DFT results

compound & symmetry & case & method & remark & result \\
\hline
surface step CH3N(C)CH2CNCH2* + O* → CH3N(C)CH2CNCH* + OH* on the (111) face of nickel & - & - & optB88-vdW//rev-vdW-DF2 & not checked against measurements & energy of reaction with all species adsorbed separately 0.18 eV \\
β-Si3N4(0001) with NH2 and NH coverages of 6.0 and 6.0 nm⁻² & - & band of the rock of CH3 bonded to Si (the highest in wavenumber of 3 such; 2 modes per cell) at the reacting site after the step N-H* + SiMe2(NMe2)2 → N-SiMe2(NMe2)* + HNMe2, 1.5 nm² cell & PBEsol & such values missed their lab check in r2SCAN+rVV10; the product may have lower forms & intensity-weighted mean harmonic frequency 816 cm-1 \\
GaAs & F-43m, cubic & in shear on (111) along [11-2], other stresses relaxed & r2SCAN & - & energy increase ΔE relative to the unsheared crystal at 21% shear strain 97.8 meV/atom; energy increase ΔE relative to the unsheared crystal at 24.5% shear strain 127.4 meV/atom; energy increase ΔE relative to the unsheared crystal at 28% shear strain 158.8 meV/atom; energy increase ΔE relative to the unsheared crystal at 31.5% shear strain 191.4 meV/atom; energy increase ΔE relative to the unsheared crystal at 35% shear strain 224.6 meV/atom; energy increase ΔE relative to the unsheared crystal at 38.5% shear strain 257.7 meV/atom \\
SiO2 in the amorphous state & - & reaction Si-O + H2O → Si-OH + H-O of one molecule with one Si-O bond, at one 1.65 Å bond picked for a low product, with the attacked Si bonded to 4 O, and the leaving O to 2 Si at an angle of 157° to the bond & PBE0-D3(BJ) on r2SCAN+rVV10 geometries & not checked against measurements; a learned potential made the glass & initial-state energy (molecule next to the bond) referenced to the free gas and the bare glass 0.00 eV \\
MoHO2F(a) → MoO2F(a) + H(a) on the Mo(110) facet & - & - & r2SCAN+rVV10//rev-vdW-DF2 & this method puts whole depositions too far uphill & energy of reaction with all species adsorbed separately -0.21 eV \\
aqueous cleavage of the Ge-Si bond of Ge(OSiH3)(SiH3)2-SiH3 (a cluster model of SiGe under its native oxide) by water & - & 3 further explicit waters, in pure water, direct path with no adduct & r2SCAN-D4/SMD//B3LYP-D4 & this method missed its lab check; ωB97M-V's barriers for Ge and SiGe are far above those from measured etch rates & Δ‡G at 25 °C (greatest increase from the reactants or any preceding local minimum) 157.6 kJ mol⁻¹; log10 of the reaction rate per bond in 1/s from the Eyring equation for pure water at 25 °C -14.8 \\
a-InGaZnO4 (cooling rate 3 K/ps) & - & O atom (bonded to 1 In, 1 Ga and 1 Zn; 3.69 Å from the defect) at interstitial H (charge -1; as a hydroxyl; nearest metals Ga at 2.5 Å, Zn at 2.5 Å, In at 2.6 Å, In at 2.6 Å and Zn at 3.3 Å) & LAK on r2SCAN geometries & such values missed their lab check; a learned potential made the glass; it may ionize in a larger cell; metals trap two of the electrons, and in HSE06 such forms are almost never as stable as charge +1 & ¹⁷O C_Q 3.88 MHz \\
AlN(10-10) fully covered with Al–NH2 and N–H groups (one adsorbate per top-layer Al or N) & - & band of the Al-N stretch of NH2 bonded to Al (mixed with the motion of the slab's own bonds; one mode per cell) at the reacting site after the step N-H* + HfCl4 → N-HfCl3* + HCl, 0.9 nm² cell & r2SCAN+rVV10 & noisy force constants; the product may have lower forms & harm. freq. 738 cm-1; harmonic frequency ω of the deuterated analog (D for H) 713 cm-1 \\